formula & case & method & formation energy from the elements [eV per atom] \\
\hline
HfTiZr2Te8 & sheet & PET-OMat-S (machine-learned potential) & -0.82 \\